[r2SCAN meta-GGA] W5V2, film, in (001) orientation,, ~14 Å slab cut parallel to {310} of the cubic parent structure, with Mo occupying the outermost W sites: density of states within about 0.2 eV of the Fermi energy = 0.578 states/eV per atom
[HSE03] Ru3Nb(100) surface (I4/mmm, No. 139), 3.8 Å slab (remark: doubtful: it includes the strain energy of another functional's geometry): E_surf = 2.8 J/m²
[r2SCAN+rVV10] AlCoHf(10-10) surface (P-62m, No. 189), 17.7 Å slab: density of states within about 0.2 eV of the Fermi energy = 0.758 states/eV per atom
[MACE-MPA-0 (machine-learned potential)] WZnAl2 (I4/mmm), Ge substituting for Al, 1 in 18: substitution energy = 0.5 eV